- free-standing HfO<sub>2</sub> slab (parent phase: tetragonal P42/nmc, orientation: (112), cation layers: 7), indexed on a 3.6 × 3.6 × 5.2 Å cell, bare: r2SCAN+rVV10 (remark: the same calculation in HSE06 missed its lab check; the k-mesh can miss a band edge) ionisation potential from the bulk valence band maximum averaged over the two faces 7.21 eV
- a free-standing (100) film of 8 cation layers cut from tetragonal (P42/nmc) ZrO2, indexed on a 3.6 × 3.6 × 5.2 Å cell, with 3 × (O added as a peroxide) on each face per 37 Å² cell: r2SCAN+rVV10 (remark: the same calculation in HSE06 missed its lab check; it may have no barrier to the lower form; only metastable; the k-mesh can miss a band edge) bulk-based ionization potential (IP) of the surface with higher E<sub>vac</sub> 8.94 eV, bulk-based ionization potential (IP) of the surface with lower E<sub>vac</sub> 8.54 eV
- a free-standing (211) film of 5 cation layers cut from antipolar orthorhombic (Pbca) Hf0.5Zr0.5O2, indexed on a 10.0 × 5.2 × 5.1 Å cell, Hf and Zr in alternate planes, with 4 × (O replaced by NH) on each face per 90 Å² cell: one-shot HSE06 on r2SCAN+rVV10 orbitals and geometries (remark: not checked against measurements; sensitive to the arrangement of H; the k-mesh can miss a band edge) ionization energy (IE) on the side with the higher vacuum energy 6.44 eV, ionization energy (IE) on the side with the lower vacuum energy 6.39 eV, electron affinity referenced to the higher of the slab's two vacuum levels 1.63 eV, electron affinity χ at the face with the lower vacuum level 1.59 eV, calculated energy gap (counting any surface states) 4.80 eV
- a free-standing (101) film of 6 cation layers cut from rutile (P42/mnm) GeO2, 2×1 cell, with 2 × (O replaced by NH) on each face per 46 Å² cell: one-shot HSE06 on r2SCAN+rVV10 orbitals and geometries (remark: this method missed its lab check; sensitive to the arrangement of H; the k-mesh can miss a band edge) ionisation potential from the bulk valence band maximum averaged over the two faces 8.22 eV